HISS predicts that Nb2Ta2CN3 (No. 38) has a calculated E_gap of 0.0 eV.
HSE gives AlY2CaO (No. 123) a calculated E_gap of 0.0 eV.
r2SCAN+rVV10 gives GeSc4STe6 (No. 164) a calculated E_gap of 0.2 eV.
HSE predicts that Li2Ni3Ba (No. 191) has a calculated E_gap of 0.0 eV.